{"formula": "zinc-blende SiGe", "case": "missing Si atom complexed with B incorporated on the Si sublattice (VSi–BSi), an ordered alloy, charge -1, spin 1, about Cs symmetry, nucleus: Si with 4 Ge at 2.40 to 2.41 Å, 6.19 Å from the atom with the most spin, mean of 2 alike", "xc": "PBEsol on HSE06 geometries", "remark": "the isotropic part lacks core polarization", "²⁹Si Fermi contact term [MHz]": -5.76, "²⁹Si dipolar hyperfine coupling T (A∥ = a_iso + 2T) [MHz]": -1.07}
{"formula": "gas-phase reaction GaMe2Et → GaHMe2 + C2H4", "xc": "ωB97M-V//PBE0-D3(BJ)", "remark": "not checked against measurements", "reaction enthalpy change, ΔH_rxn (298 K) [kJ/mol]": 110.5, "reaction Gibbs energy, ΔrG, at T = 298 K and p = 1 bar [kJ/mol]": 69, "reaction Gibbs energy, ΔrG, at T = 500 K and p = 1 bar [kJ/mol]": 39, "reaction Gibbs energy, ΔrG, at T = 700 K and p = 1 bar [kJ/mol]": 10}
{"formula": "Al(CH3)3I* + ScI2* → Al(CH3)2I* + Sc(CH3)I2* step on the (111) surface of Al3Sc with mixed Al/Sc termination", "xc": "optB88-vdW//rev-vdW-DF2", "remark": "the same calculation in rev-vdW-DF2 missed its lab check; an adsorbate has partly split; the saddle is only one stage's, and another may be higher; DFT didn't follow the whole path", "Ea relative to separately adsorbed reactants [eV]": 0.20}
{"formula": "pair of neutral Na and Ge atoms in vacuum", "case": "lowest-energy spin-unrestricted solution found", "xc": "scalar-relativistic MP2", "remark": "unlike r2SCAN's", "net number of unpaired spins at a separation of 1 Å": 3, "net number of unpaired spins at a separation of 1.1 Å": 3, "net number of unpaired spins at a separation of 1.2 Å": 3}
{"formula": "GaN", "case": "P incorporated on the Ga sublattice (PGa), charge +2, atom: N with 1 P at 1.69 Å and 3 Ga at 2.07 to 2.08 Å, 1.7 Å from the defect", "xc": "PBEsol ΔSCF on r2SCAN geometries", "remark": "such values missed their lab check", "N 1s BE shift vs. pristine crystal [eV]": 1.71}
{"formula": "amorphous In-Ga mixed oxide with a molar In-to-Ga ratio of 1:5", "case": "O atom (bonded to 3 Ga; 2.96 Å from the defect) at interstitial H (charge -1; as a hydroxyl; nearest metals Ga at 2.5 Å, Ga at 2.5 Å, Ga at 2.7 Å, Ga at 3.0 Å and Ga at 3.1 Å)", "xc": "LAK on r2SCAN geometries", "remark": "such values missed their lab check; a learned potential made the glass; metals trap two of the electrons, and in HSE06 such forms are almost never as stable as charge +1; includes a lasting rearrangement of the glass; the sign means little, as η is near 1", "electric quadrupole coupling constant C_Q of the O-17 nucleus [MHz]": -3.88}
{"formula": "Ga2O3", "sg": "C2/m", "case": "isostructural with β-Ga2O3, a > c > b, 104° between a and c, shear plane (001), shear direction [010], remaining stresses relaxed", "xc": "r2SCAN", "d(Ga–O) of the most stretched bond at shear strain γ = 10.5% [angstrom]": 2.334, "d(Ga–O) of the most stretched bond at shear strain γ = 14% [angstrom]": 2.673}
{"formula": "dissociative electron ionisation of an isolated TiCl3I molecule into TiCl2I⁺, atomic chlorine and 2 outgoing electrons", "xc": "CCSD(T)//ωB97X-D3(BJ)", "remark": "not checked against measurements; some of this molecule's thresholds have a large triples correction", "thermochemical threshold Eth(0 K) [eV]": 12.52}
{"formula": "B-doped 3C-SiC (F-43m) with 3.12% of the Si sites substituted (1.5×10²¹ cm⁻³)", "case": "non-SOC calculation, ordered array of neutral impurities, host at its undoped r2SCAN lattice constants", "xc": "LAK on r2SCAN geometries", "remark": "not checked against measurements", "rigid-band EV − EF of the undoped host at the same hole density [eV]": 0.163, "rigid-band density of states at the Fermi level of the undoped host at the same hole concentration [per eV per cm³]": 1.3e+22}
{"formula": "an isolated pair of neutral Mn and Cu atoms", "case": "lowest electronic state found, relative to the separate atoms", "xc": "scalar-relativistic CCSD(T)", "remark": "not checked against measurements", "interaction energy at a separation of 0.8 Å [eV]": 202.8, "interaction energy at a separation of 0.9 Å [eV]": 124.3, "interaction energy at a separation of 1.2 Å [eV]": 31.47, "interaction energy at a separation of 1.3 Å [eV]": 20.61, "interaction energy at a separation of 1.4 Å [eV]": 12.90, "interaction energy at a separation of 1.5 Å [eV]": 8.011}
{"formula": "interstitial O near the a-HfO2/a-In3GaZn2O8 interface", "case": "distance to interface 1 = 5.9 Å, in a-HfO2, local coordination 2 Hf + 1 O at q = +2, 3 Hf at q = -2", "xc": "HSE06", "remark": "one site in one model; includes a wider rearrangement of the stack; the defect moves or rebonds away from this site; not converged with the cell's size; this method missed its lab check", "effective correlation energy U_eff at charge state +1 [eV]": -3.49, "effective correlation energy U_eff at charge state -1 [eV]": -0.60}
{"formula": "AlN(10-10), with one NH2 on each top Al and one H on each top N", "case": "band of the antisymmetric N-H stretch of weakly hydrogen-bonded NH2 bonded to Al (3 modes per cell) at the reacting site after the step N-H* + HfCl4 → N-HfCl3* + HCl, 0.9 nm² cell", "xc": "r2SCAN+rVV10", "remark": "not checked against measurements; noisy force constants; the product may have lower forms", "surface-normal component of the infrared intensity per cell [km/mol]": 1.0}
{"formula": "gaseous C6F14", "case": "name: perfluorohexane", "xc": "binary-encounter-Bethe (BEB) theory on Hartree-Fock orbitals with an ωB97M-V threshold", "remark": "not checked against measurements; its ionization threshold is unsure", "electron-impact ionization rate constant (Maxwellian EEDF, Te = 2 eV) [m³/s]": 2.2e-17, "electron-impact ionization rate constant (Maxwellian EEDF, Te = 3 eV) [m³/s]": 3.8e-16, "electron-impact ionization rate constant (Maxwellian EEDF, Te = 5 eV) [m³/s]": 5.5e-15, "electron-impact ionization rate constant (Maxwellian EEDF, Te = 10 eV) [m³/s]": 5.8e-14}
{"formula": "vacant O site near the interface of SiO2 on 4H-SiC (0001) and (000-1)", "case": "depth 1.7 Å in a-SiO2 from interface 2 with the C face (000-1) of 4H-SiC, site with 2 Si neighbours", "xc": "HSE06", "remark": "one site in one model", "integrated spin density in charge state +1 [Bohr magnetons]": 1, "shortest Si···Si separation across the vacancy, charge state +1 [angstrom]": 3.82, "peak single-atom spin from Hirshfeld population analysis, on Si, in the +1 charge state [Bohr magnetons]": 0.64}
{"formula": "amorphous In-Ga-Zn-O (In:Ga:Zn = 1:4:1)", "case": "O atom (neighbours Ga at 1.83 Å (which has 3 O), Ga at 1.86 Å (4 O), Zn at 1.99 Å (4 O); 2.99 Å from the defect) at an O vacancy (charge +1; the missing O was bonded to 3 Ga; nearest metals Ga at 1.8 Å, Ga at 2.4 Å, Ga at 2.8 Å, Ga at 2.9 Å and Ga at 3.1 Å)", "xc": "LAK on r2SCAN geometries", "remark": "a learned potential made the glass; this form is never the stable one in HSE06", "s-channel spin population in the atom's projector augmented-wave sphere [electrons]": 0.006, "atomic p spin population (PAW sphere) [electrons]": 0.059}
{"formula": "gaseous MgFCl", "case": "name: chlorofluoromagnesium", "xc": "ωB97X-D3(BJ)", "ZPE [eV]": 0.092}
{"formula": "the reaction SiI2OC(CH3)(CHC(CH3)(O))* → acac* + SiI2* on Si-terminated CoSi2(111)", "case": "acac: acetylacetonate", "xc": "harmonic transition-state theory on optB88-vdW//rev-vdW-DF2", "remark": "the same calculation in rev-vdW-DF2 missed its lab check on barriers", "log10 of the forward rate coefficient in s⁻¹ at 200 °C": 8.6, "log10 of the forward rate coefficient in s⁻¹ at 300 °C": 9.7, "log10 of the forward rate coefficient in s⁻¹ at 400 °C": 10.4, "log10 of the backward rate constant in site⁻¹ s⁻¹ at 300 °C and unit coverages": 11.0}
{"formula": "corundum (Al2O3)", "case": "N incorporated on the O sublattice (NO), charge +3, C1 symmetry, local vibrational mode: the only one", "xc": "HSE06 at r2SCAN's lattice", "remark": "its lab check passed, but had no case like this; the structure may be metastable in r2SCAN; may lie within the host's longitudinal optical band", "harmonic vibrational wavenumber [1/cm]": 965}
{"formula": "the gas-phase ion-pair formation e⁻ + HfF4(NCMe) → HfF4⁻ + MeCN⁺ + e⁻", "case": "NCMe: acetonitrile", "xc": "PBE0-D3(BJ)//ωB97X-D3(BJ)", "remark": "not checked against measurements", "thermochemical threshold Eth(0 K) [eV]": 12.16}
{"formula": "Si(110), with one H on each top Si atom, after adsorbing 3.2 HCl per nm²", "case": "removal of one surface atom as SiCl4(g), 1.25 nm² cell", "xc": "RPBE//r2SCAN+rVV10", "remark": "not checked against measurements; a rebuilt layer, which a real surface needn't reach; an upper bound", "ΔE_removal at the most favorable site found, with any ligands drawn from the surface [eV]": 1.65}
{"formula": "an isolated pair of neutral Sr atoms", "case": "lowest electronic state found, relative to the separate atoms", "xc": "scalar-relativistic MP2", "remark": "not checked against measurements", "interaction energy at a separation of 2.8 Å [eV]": 2.412, "interaction energy at a separation of 3 Å [eV]": 1.821, "interaction energy at a separation of 3.25 Å [eV]": 1.050, "interaction energy at a separation of 3.5 Å [eV]": 0.530, "interaction energy at a separation of 3.75 Å [eV]": 0.217, "interaction energy at a separation of 4 Å [eV]": 0.039}
{"formula": "gaseous IrCp(CO)(NCMe)", "case": "name: (acetonitrile)(carbonyl)(cyclopentadienyl)iridium", "xc": "ωB97M-V without VV10//ωB97X-D3(BJ)", "magnitude of the dipole moment [D]": 5.66}
{"formula": "amorphous In-Ga-Zn-O (In:Ga:Zn = 2:2:1)", "case": "O atom (bonded to 1 In, 2 Ga and 1 Zn; 3.21 Å from the defect) at interstitial H (charge -1; as a hydroxyl; nearest metals Ga at 2.4 Å, In at 2.6 Å, In at 2.7 Å, In at 3.2 Å and In at 3.2 Å)", "xc": "r2SCAN", "remark": "not checked against measurements; a learned potential made the glass; metals trap two of the electrons, and in HSE06 such forms are almost never as stable as charge +1; includes a lasting rearrangement of the glass; without the cell's charged background, about 0.2 eV higher per unit of positive charge; with the core hole its sign may differ", "initial-state O 1s core-level shift (CLS) from the mean O binding energy in the defect-free film [eV]": 0.58, "O 1s binding energy shift without final-state effects, relative to the same atom in the absence of the defect [eV]": -0.08}
{"formula": "pair of neutral Se and Pt atoms in vacuum", "case": "lowest-energy spin-unrestricted solution found", "xc": "scalar-relativistic r2SCAN", "⟨S²⟩(R = 1.4 Å)": 2.02, "⟨S²⟩(R = 1.5 Å)": 2.02, "⟨S²⟩(R = 1.6 Å)": 2.02, "⟨S²⟩(R = 1.8 Å)": 2.02, "⟨S²⟩(R = 2 Å)": 2.02}